Simulation summary

At the AMSET (r2SCAN's bands fitted to HSE06's, with spin-orbit coupling) level, AgMg2InS4 (Pmn2_1, #31) (temperature: 300, bands: hse06, carriers: holes, doping: 19) shows a μp at room temperature from AMSET of 10.7 cm2/V·s, a hole drift mobility along the second-best axis at room temperature from AMSET of 5 cm2/V·s, a relative contribution of polar optical phonons to hole scattering in the pure crystal at room temperature of 82 %, a polar optical phonon scattering rate of holes in the pure crystal at room temperature of 91.2 per ps, a hole mobility at p = 10¹⁹ cm⁻³ and 300 K (AMSET) of 8 cm2/V·s and an electrical conductivity σ computed with AMSET for 10¹⁹ cm⁻³ hole doping at room temperature of 13 S/cm.